lithium peroxide in P4<sub>2</sub>/mnm, Mg replacing Li (Mg<sub>Li</sub>), 1 in 16
functional: DFT (PBEsol)
energy of substitution: -0.88 eV

HNiOF in R3m, Bi substituting for Ni, 1 in 7
functional: DFT (PBEsol)
energy of substitution: 0.33 eV

N<sub>5</sub>NbTa<sub>2</sub>V<sub>2</sub> in P3m1, Mo replacing vanadium (Mo<sub>V</sub>) (site 1 of 2), 1 in 8
functional: DFT (PBEsol)
energy of substitution: 1.18 eV

D022 tantalum trialuminide in I4/mmm, Pb replacing Al (Pb<sub>Al</sub>) (site 1 of 2), 1 in 27
functional: hybrid DFT (HSE06)
energy of substitution: 2.76 eV

Si<sub>7</sub>Ti<sub>10</sub> in P-31m, Ga replacing Si (Ga<sub>Si</sub>) (12-fold site), 1 in 14
functional: DFT (LDA)
remark: doubtful: it includes the strain energy of another functional's geometry
energy of substitution: 0.81 eV

Ni<sub>10</sub>Sn<sub>3</sub> in P6<sub>3</sub>/m, In replacing Sn (In<sub>Sn</sub>), 1 in 6
functional: DFT (PBEsol)
energy of substitution: 0.46 eV

HfZr3Se6Te2 in P3m1, P substituting for Se (site 2 of 6), 1 in 18
functional: HSE06+D3(BJ)
remark: doubtful: it includes the strain energy of another functional's geometry
energy of substitution: 1.68 eV

IrPS<sub>3</sub>Se in P-1, As replacing Se (As<sub>Se</sub>), 1 in 6
functional: rVV10
energy of substitution: 0.76 eV

AlCu<sub>7</sub> in Fm-3m, Ga replacing Al (Ga<sub>Al</sub>), 1 in 4
functional: DFT (LDA)
energy of substitution: 0.28 eV

ordered Cd<sub>0.5</sub>Zn<sub>0.5</sub>O in P2, Al replacing Zn (Al<sub>Zn</sub>) (site 2 of 2), 1 in 6
functional: WC
remark: doubtful: it includes the strain energy of another functional's geometry
energy of substitution: -3.81 eV

BaO<sub>6</sub>Sc<sub>2</sub>Sr<sub>2</sub> in I4/mmm, Mg replacing Sr (Mg<sub>Sr</sub>), 1 in 6
functional: optPBE-vdW
remark: doubtful: it includes the strain energy of another functional's geometry
energy of substitution: 1.97 eV

zircon-type bismuth orthovanadate, Y replacing Bi (Y<sub>Bi</sub>), 1 in 6
functional: DFT (PBEsol)
energy of substitution: -6.38 eV

LaYMn4Si4 in P4/mmm, Zn substituting for Mn, 1 in 12
functional: MACE-MPA-0 (machine-learned potential)
energy of substitution: 0.53 eV

SrZn3 in C2/m, Al substituting for Zn (site 3 of 3), 1 in 27
functional: r2SCAN+D3(BJ)
energy of substitution: -0.18 eV

Cu<sub>2</sub>HfS<sub>2</sub>Se in P-1, P replacing Se (P<sub>Se</sub>), 1 in 4
functional: r2SCAN+SOC
remark: doubtful: it includes the strain energy of another functional's geometry
energy of substitution: 1.03 eV

RuIr3 in I4/mmm, Co substituting for Ir (site 2 of 2), 1 in 24
functional: r2SCAN+rVV10
remark: doubtful
energy of substitution: 0.34 eV